## elementary step CH₂C(CH)O* → CH₂C(C)O* + H* on the Al/Cu-terminated η2-CuAl(001) surface, with cell axes ordered b < c < a
r2SCAN+rVV10//rev-vdW-DF2 results
remark: not checked against measurements
reaction energy for separately adsorbed reactants and products: 0.60 eV

## clean Ge(001)-(2×1) apart from the reaction site, reaction SiHCl2* → SiHCl* + Cl* (decomposition of an adsorbed fragment; the group's Cl moves to a surface Ge atom that is bonded to its site, and its Si atom bonds to a surface Ge atom that is bonded to its site) at neighbouring atoms of two dimers in one row (Ge-SiHCl2 and Ge-H), slab model with a 2.56 nm² lateral cell
RPBE//r2SCAN+rVV10 results
remark: not checked against measurements; a state with two lone dangling bonds may have a lower, spin-polarized form; the reference surface relaxed to a lower form
net energy change on reaction, ΔE: 0.66 eV

## step N₂H₄* + F* → NH₂NH* + HF* on Ir(211) with a preadsorbed F coverage of 12.8 nm⁻², slab area 1.09 × 10⁻¹⁴ cm² per cell
r2SCAN+rVV10//rev-vdW-DF2 results
remark: not checked against measurements; the layer rearranges into a higher form than its reference, and a lower one may exist; an adsorbed state may be short-lived
reaction energy for separately adsorbed reactants and products: 0.14 eV

## dissociation of surface-bound cyclo[C(CHCH₃)CHCHCHCH] into cyclo[C(CHCH₂)CHCHCHCH]* and H* on Ni₂Al₃(101̄1) terminated by Al
optB88-vdW//rev-vdW-DF2 results
remark: not checked against measurements
reaction energy for separately adsorbed reactants and products: -0.20 eV